Calculated properties

When the reaction O-H* + HfCl4 → O-HfCl3* + HCl at a full inhibitor layer of trimethoxy(phenyl)silane (bound by SiPh(OMe)3 + H* → SiC8H11O2* + CH4O; 2.1 per nm²), less one molecule per cell, on amorphous SiO₂ with 4.1 OH per 100 Å² of surface (1.45 nm² supercell) is calculated with r2SCAN+rVV10 (remark: one patch of a glass that a learned potential made; the reference layer relaxed to a lower form; the slab has a lower form), the Bader charge of the reacting O atom at the transition state is -1.49 e, the Bader charge of the reacting H atom at the transition state is 0.46 e, the Bader charge of the reacting Hf atom at the transition state is 2.56 e and the Bader charge of the reacting Cl atom at the transition state is -0.49 e.